Computed values

[transition-state theory on CCSD(T)//PBE0-D3(BJ)] the gas-phase reaction SnH3F → SnH2 + HF (remark: not checked against measurements): log10 k_uni (s⁻¹) in the high-pressure limit at 200 °C = -9.9, log10 k_uni (s⁻¹) in the high-pressure limit at 300 °C = -5.8, log10 k_uni (s⁻¹) in the high-pressure limit at 400 °C = -2.8
[rev-vdW-DF2] single Ca atom on freestanding 1H-TaS₂ monolayer with one S vacancy in the top S layer, at the transition state for passing through: E_def(sheet) = 5.10 eV
[r²SCAN+rVV10] a shorted capacitor of wurtzite AlN (0001) between W(110) electrodes, 8 cation planes thick, bcc W strained to fit the film, abrupt single-domain model, polarized from bottom to top, with one N moved from the film's outermost layer into the electrode at the bottom interface, one per 42 Å², neutral cell, planes counted from the interface that the polarization points away from (remark: not checked against measurements): out-of-plane polar cation–anion displacement in cation layer 8 = 0.64 angstrom
[harmonic transition-state theory on RPBE//rev-vdW-DF2] loss of one Cl atom from adsorbed MoCl₂ to the Mo(110) surface, leaving MoCl* and Cl*, at an iodine precoverage of 6.2 atoms per nm², 1.12 nm² cell: base-10 logarithm of the forward reaction rate constant in s⁻¹ at 200 °C = 8.0, base-10 logarithm of the forward reaction rate constant in s⁻¹ at 300 °C = 8.8, base-10 logarithm of the forward reaction rate constant in s⁻¹ at 400 °C = 9.3, lg(k_rev/s⁻¹) at 300 °C, site-normalised, unit coverages = 5.1
[HSE06-D3(BJ)//r²SCAN+rVV10] H-covered Si(111) surface, apart from the reacting sites, reaction AsH3(g) → AsH2* + H* (dissociative adsorption) at two neighbouring top atoms (bare Si and bare Si), 1.15 nm² cell (remark: not checked against measurements): ΔE_ads before reaction (negative if bound) = -0.95 eV, energy of reaction, from isolated reactants to product = -2.89 eV
[LAK + Boltzmann transport] atomic chlorine on cubic fluorite CoSi₂(110) at a coverage of one adatom per cell, 120 Å² surface cell (remark: the same calculation in r2SCAN missed its lab check on pure metals; the bare face reconstructs in this cell): surface diffuseness 1 − p (0 = fully specular) = 0.531, surface-scattering contribution to the resistivity–thickness product per surface, thick-film limit, averaged over current directions = 9.34 μΩ cm nm, dρ/d(1/t) per surface in the thick-film limit, J ∥ [1-10] = 8.01 μΩ cm nm, dρ/d(1/t) per surface in the thick-film limit, J ∥ [001] = 10.72 μΩ cm nm, non-specular (diffuse) scattering cross section per defect = 28.2 Å², added resistivity × thickness versus the clean surface, scaled to one defect per nm² = 4.95 μΩ cm nm
[r2SCAN] Hf₂Ga₃ [No. 43], r2SCAN structure, axes c < a < b: average carrier speed at the Fermi level = 4.81 ×10⁵ m/s
[PBE0-D3(BJ)//ωB97X-D3(BJ)] gas-phase dissociation Ru(MeCp) → Ru + MeCp (remark: not checked against measurements; an atom's spin-orbit lowering may be too small): D_0 = 3.02 eV
[r²SCAN+rVV10] fully strained (unrelaxed in-plane) epitaxial Al layer on Mo(100) (remark: this method missed its lab check on wetting; the slab's magnetism may be an artefact): incremental formation energy per atom of layer 1 vs. unstrained bulk metal (negative values indicate wetting) = -1.80 eV, formation energy per atom of monolayer 2 relative to the unstrained bulk metal = 0.15 eV, formation energy per atom of monolayer 3 relative to the unstrained bulk metal = -0.23 eV, surface energy change Δγ at 1 ML, with the film metal referenced to its bulk = -2.92 J m-2, monolayer binding energy per adatom, relative to atoms in vacuum, for the first ML (> 0 if bound) = 5.54 eV, E_buried − E_overlayer per film atom, for the first monolayer under the top substrate layer = 1.88 eV
[PBE0-D3(BJ)//ωB97X-D3(BJ)] appearance of I⁺ from gaseous AlHI under electron impact (co-products: AlH + 2 e⁻) (remark: not checked against measurements): thermochemical threshold at 0 K = 12.75 eV
[rev-vdW-DF2] ZrCl3 adsorbed on Si-terminated ZrSi2(021) (axes c < a < b) (remark: this method missed its lab check on binding energies): free energy of adsorption with harmonic vibrational contributions at 200 °C and 10 Pa = -2.05 eV, free energy of adsorption with harmonic vibrational contributions at 300 °C and 10 Pa = -1.77 eV, free energy of adsorption with harmonic vibrational contributions at 400 °C and 10 Pa = -1.49 eV
[LAK ΔSCF on r²SCAN geometries] amorphous oxide of In and Zn in the atomic ratio 1:5, Zn atom (with a share of the trapped electrons; neighbours O at 1.93, 2.01 and 2.13 Å; nearest metal Zn at 2.66 Å; 1.6 Å from the defect) at an O vacancy (charge 0; the missing O was bonded to 1 In and 3 Zn; nearest metals Zn at 1.6 Å, Zn at 1.7 Å, In at 2.2 Å, Zn at 2.6 Å and Zn at 3.1 Å) (remark: not checked against measurements; a learned potential made the glass): ΔEB(Zn 2p) with respect to the pristine-film Zn average = -0.04 eV